DFT results

[rSCAN] rock-salt ScN (Fm-3m): calculated electronic band gap = 0.36 eV; vs experiment: band gap = 0.9 eV
[DFT-PBEsol] Pd4In5Ga3 (P-43m): calculated electronic band gap = 0.00 eV
[DFT-r2SCAN] HfTi3N4 (C2/m), (100) biaxial strain, ε∥ = -3%, ε⊥ = 0: calculated electronic band gap = 0.00 eV
[revPBE] HfNb3N4 (Pmm2): calculated electronic band gap = 0.00 eV